Simulation summary

At the DFT (PBE) level, MgZrN2 in I41/amd shows a rigidity modulus of 131 GPa and a Young's modulus of 317 GPa. According to DFT (r2SCAN), LiAlO2 in C2/m has a rigidity modulus of 133 GPa and a Young's modulus of 320 GPa. At the DFT (r2SCAN) level, EuAuP in P63/mmc shows a rigidity modulus of 42 GPa and a Young's modulus of 107 GPa. At the DFT (r2SCAN) level, CoBe4Si in F-43m shows a rigidity modulus of 145 GPa and a Young's modulus of 337 GPa. According to DFT (r2SCAN), Eu2Rh5B4 in Fmmm has a rigidity modulus of 93 GPa and a Young's modulus of 237 GPa. According to DFT (r2SCAN), CaIrAl4Si2 in P4/mmm has a rigidity modulus of 58.8 GPa and a Young's modulus of 148 GPa. At the r²SCAN+rVV10 level, MgHg3Se4 in P-4m2 shows a rigidity modulus of 13.5 GPa and a Young's modulus of 37.4 GPa. At the DFT (r2SCAN) level, VMnOsGe in F-43m shows a rigidity modulus of 80 GPa and a Young's modulus of 211 GPa. At the r²SCAN+rVV10 level, NaMgBi in P4/nmm shows a rigidity modulus of 16 GPa and a Young's modulus of 41 GPa. At the DFT (r2SCAN) level, Pd3AgCd4 in P4/mmm (no spin) shows a rigidity modulus of 32 GPa and a Young's modulus of 87 GPa. According to DFT (r2SCAN), GdRh2S in P4mm has a rigidity modulus of 54 GPa and a Young's modulus of 143 GPa. According to DFT (r2SCAN), SrNiAl4Si2 in P4/mmm has a rigidity modulus of 62 GPa and a Young's modulus of 152 GPa. At the DFT (r2SCAN) level, Sc2MgAu4Ga2 in Amm2 shows a rigidity modulus of 32 GPa and a Young's modulus of 86 GPa. According to r²SCAN+rVV10, BaMgSn in P4/nmm has a rigidity modulus of 23 GPa and a Young's modulus of 56 GPa. According to DFT (r2SCAN), NiRu2B2 in P4/mbm has a rigidity modulus of 139 GPa and a Young's modulus of 366 GPa. At the DFT (r2SCAN) level, TiVN2 in I41/amd shows a rigidity modulus of 184 GPa and a Young's modulus of 453 GPa. According to DFT (r2SCAN), K4CdP2 in R-3m has a rigidity modulus of 9 GPa and a Young's modulus of 22 GPa. At the DFT (r2SCAN) level, PtIn2Te4 in I4/m shows a rigidity modulus of 17 GPa and a Young's modulus of 40 GPa. According to DFT (PBE), Ti2B2C in R-3m has a rigidity modulus of 225.2 GPa and a Young's modulus of 518 GPa. At the DFT (r2SCAN) level, GdHfAl6 in I4mm shows a rigidity modulus of 75.9 GPa and a Young's modulus of 178 GPa. According to DFT (r2SCAN), SrMg2Ge2 in I4/mmm has a rigidity modulus of 38 GPa and a Young's modulus of 92 GPa. At the DFT (r2SCAN) level, Nd2Ru3Si3 in P4/nmm shows a rigidity modulus of 63.5 GPa and a Young's modulus of 159 GPa. According to DFT (r2SCAN), TiNi2Be3 in P6/mmm (no spin) has a rigidity modulus of 90 GPa and a Young's modulus of 230 GPa. According to DFT (r2SCAN), FeNiB2 in Pmn21 has a rigidity modulus of 139 GPa and a Young's modulus of 354 GPa. At the DFT (r2SCAN) level, Y3Ir2PdSn3 in P-62m shows a rigidity modulus of 52 GPa and a Young's modulus of 136 GPa. At the DFT (r2SCAN) level, Re2O(PO4)2F in C2 shows a rigidity modulus of 54 GPa and a Young's modulus of 133 GPa. At the DFT (r2SCAN) level, Pd2Tl in Pnma shows a rigidity modulus of 29 GPa and a Young's modulus of 82 GPa. According to r²SCAN+rVV10, Mg2Cd2O3(OH)2 in P-3m1 has a rigidity modulus of 57 GPa and a Young's modulus of 142 GPa. According to DFT (r2SCAN), GdScB4 in P6/mmm has a rigidity modulus of 166 GPa and a Young's modulus of 378 GPa. At the DFT (PBE) level, Ta3Nb2ReRu4 in R-3m shows a rigidity modulus of 53.2 GPa and a Young's modulus of 149 GPa. At the DFT (PBE) level, HfFe3B2 in P6/mmm (no spin) shows a rigidity modulus of 99 GPa and a Young's modulus of 264 GPa. According to r²SCAN+rVV10, BaSbO2(OH)3 in P1 has a rigidity modulus of 45 GPa and a Young's modulus of 112 GPa.